Simulation summary

crystal, system, method, remark, "ε(+1/0) − E_VBM, Si [eV]", "ε(0/-1) − E_VBM, Si [eV]"
interstitial H near the interface of SiO2 on Si(001), "0.5 Å into the Si from interface 1, bonded to 1 O at charge +1, bonded to 1 Si at charge -1", TASK, one site in one model; its depth differs with its charge; the same calculation in HSE06 missed its lab check, 0.32, 0.68